ωB97M-V/SMD//B3LYP-D4 with no outer waters run on the aqueous equilibrium [Co(C2H8N2)(H2O)4]²⁺ + C2H8N2 ⇌ [Co(C2H8N2)2(H2O)2]²⁺ + 2 H2O, ligand, in any protonation state: ethylenediamine (remark: this method missed its lab check; the method's mean absolute error on like measurements is 8.1 log units) finished: log K for binding at 25 °C = 9.7, ΔrG⦵(25 °C) = -55.3 kJ mol⁻¹
r2SCAN-D4/SMD//B3LYP-D4 with no outer waters run on aqueous equilibrium [Au(SO3)(H2O)]⁻ + SO3²⁻ ⇌ [Au(SO3)2]³⁻ + H2O, ligand, in any protonation state: sulfite (remark: the same calculation in ωB97M-V/SMD missed its lab check; the method's mean absolute error on like measurements is 8.8 log units) finished: log K for binding at 25 °C = 17.8
r2SCAN-D4/SMD//B3LYP-D4 with no outer waters run on complexation equilibrium [Ag(H₂O)₅]⁺ + CH₂N₅⁻ ⇄ [Ag(CH₂N₅)(H₂O)] + 4 H₂O in water, ligand, in any protonation state: 5-aminotetrazolate (remark: the same calculation in ωB97M-V/SMD missed its lab check; the method's mean absolute error on like measurements is 8.8 log units; a structure keeps a stray imaginary mode) finished: log K for binding at 25 °C = 9.7
ωB97M-V/SMD//B3LYP-D4 with no outer waters run on the aqueous equilibrium [Pt(H2O)4]²⁺ + C2H3N3 ⇌ [Pt(C2H3N3)(H2O)3]²⁺ + H2O, ligand, in any protonation state: 1,2,4-triazole (remark: this method missed its lab check; the method's mean absolute error on like measurements is 8.1 log units) finished: log K for binding at 25 °C = 12.0, ΔrG⦵(25 °C) = -68.4 kJ mol⁻¹
PBE0-D3(BJ)/SMD//B3LYP-D4 with 12 explicit outer waters run on the aqueous equilibrium [RuF(H2O)5]²⁺ + F⁻ ⇌ [RuF2(H2O)4]⁺ + H2O (remark: the same calculation in ωB97M-V/SMD missed its lab check; the method's mean absolute error on like measurements is 2.2 log units) finished: log K for binding at 25 °C = 1.4
r2SCAN-D4/SMD//B3LYP-D4 with no outer waters run on complexation equilibrium [Ga(CH₃N₅)(OH)(H₂O)₄]²⁺ + CH₂N₅⁻ ⇌ [Ga(CH₃N₅)₂(OH)₂(H₂O)₂]⁺ + H₂O in water, ligand, in any protonation state: 5-aminotetrazolate (remark: the same calculation in ωB97M-V/SMD missed its lab check; the method's mean absolute error on like measurements is 8.8 log units) finished: log K for binding at 25 °C = 10.1
PBE0-D3(BJ)/SMD//B3LYP-D4 with 12 explicit outer waters run on ligand substitution in water ([Al(C₆H₄O₂)(H₂O)₄]⁺ + C₆H₄O₂²⁻ ⇄ [Al(C₆H₄O₂)₂(H₂O)₂]⁻ + 2 H₂O), ligand, in any protonation state: catecholate (remark: the same calculation in ωB97M-V/SMD missed its lab check; the method's mean absolute error on like measurements is 2.2 log units) finished: log K for binding at 25 °C = 15.2
LC-ωPBE-D3(BJ)/SMD//B3LYP-D4 with no outer waters run on complexation equilibrium [Pt(H₂O)₄]²⁺ + C₃H₃N₂⁻ ⇌ [Pt(C₃H₄N₂)(OH)(H₂O)₂]⁺ + H₂O in water, ligand, in any protonation state: pyrazole (remark: the same calculation in ωB97M-V/SMD missed its lab check; the method's mean absolute error on like measurements is 8.8 log units) finished: log K for binding at 25 °C = 35.9
r2SCAN-D4/SMD//B3LYP-D4 with no outer waters run on [Ru(NH₃)₅(H₂O)]²⁺(aq) + NH₃(aq) ⇌ [Ru(NH₃)₆]²⁺(aq) + H₂O (remark: the same calculation in ωB97M-V/SMD missed its lab check; the method's mean absolute error on like measurements is 8.8 log units) finished: log K for binding at 25 °C = 6.7
DLPNO-CCSD(T)/CBS//B3LYP-D4 plus ωB97M-V/SMD solvation with no outer waters run on the aqueous equilibrium [SnCl(H2O)3]⁺ + Cl⁻ ⇌ [SnCl2(H2O)2] + H2O (remark: the same calculation in ωB97M-V/SMD missed its lab check; the method's mean absolute error on like measurements is 9.5 log units) finished: log K for binding at 25 °C = 11.2
r2SCAN-D4/SMD//B3LYP-D4 with no outer waters run on solution-phase equilibrium NO₂⁻ + [Co(H₂O)₆]²⁺ ⇌ [Co(NO₂)(H₂O)₄]⁺ + 2 H₂O (solvent: water), ligand, in any protonation state: nitrite (remark: the same calculation in ωB97M-V/SMD missed its lab check; the method's mean absolute error on like measurements is 8.8 log units) finished: log K for binding at 25 °C = 5.6
ωB97M-V/SMD//B3LYP-D4 with 12 explicit outer waters run on [In(H₂O)₆]³⁺(aq) + C₇H₃NO₄²⁻(aq) ⇌ [In(C₇H₃NO₄)(H₂O)₄]⁺(aq) + 2 H₂O, ligand, in any protonation state: dipicolinate (remark: this method missed its lab check; the method's mean absolute error on like measurements is 1.8 log units; a structure keeps a stray imaginary mode) finished: log K for binding at 25 °C = 16.3, ΔrG⦵(25 °C) = -93.2 kJ mol⁻¹
r2SCAN-D4/SMD//B3LYP-D4 with 12 explicit outer waters run on [Cu(H₂O)₆]²⁺(aq) + C₂H₃N₃(aq) ⇌ [Cu(C₂H₃N₃)(H₂O)₅]²⁺(aq) + H₂O, ligand, in any protonation state: 1,2,4-triazole (remark: the same calculation in ωB97M-V/SMD missed its lab check; the method's mean absolute error on like measurements is 1.9 log units) finished: log K for binding at 25 °C = 3.4
LC-ωPBE-D3(BJ)/SMD//B3LYP-D4 with no outer waters run on binding of Cl⁻ to [SnCl₄(H₂O)₂] in water to give [SnCl₅(H₂O)]⁻ and H₂O (remark: the same calculation in ωB97M-V/SMD missed its lab check; the method's mean absolute error on like measurements is 8.8 log units) finished: log K for binding at 25 °C = 10.6
ωB97M-V/C-PCM//B3LYP-D4 with no outer waters run on ligand exchange [Cu(H₂O)₆]²⁺ + C₄H₄O₆²⁻ ⇄ [Cu(C₄H₄O₆)(H₂O)₃]⁰ + 3 H₂O in aqueous medium, ligand, in any protonation state: L-tartrate (remark: the same calculation in ωB97M-V/SMD missed its lab check) finished: log K for binding at 25 °C = 19.2
ωB97M-V/SMD//B3LYP-D4 with no outer waters run on the aqueous equilibrium [Ti(H2O)6]³⁺ + NH3 ⇌ [Ti(NH3)(H2O)5]³⁺ + H2O (remark: this method missed its lab check; the method's mean absolute error on like measurements is 8.1 log units) finished: log K for binding at 25 °C = 4.4, ΔrG⦵(25 °C) = -25.0 kJ mol⁻¹